Simulation summary

HfZr₃N₄ (hafnium zirconium nitride) (Pm3̄m) by r²SCAN → V/N 11.9 A^3/atom
beta-trisilicon tetranitride, (0001) surface plane, 4.4 Å thick by HSE06@PBE → theoretical band gap 2.66 eV [experimental value: bulk Si3N4 (amorphous): band gap 5.0 eV (stoichiometric)]